Calculated properties

1. aqueous [Cd(C5H7O2)(OH)(H2O)2], distorted trigonal bipyramidal, singlet, ligand bound by 2 carbonyl O; ligand, in any protonation state: acetylacetonate: ωB97M-V/SMD//B3LYP-D4 with no outer waters lowest Wiberg bond order from Cd to the ligand's carbonyl O 0.12, highest Wiberg bond order from Cd to the ligand's carbonyl O 0.14, Wiberg bond order of the Cd–hydroxide bond 0.28, lowest Wiberg index between cadmium and an aqua ligand 0.07, highest Wiberg bond index (WBI) between Cd and a coordinated water molecule 0.08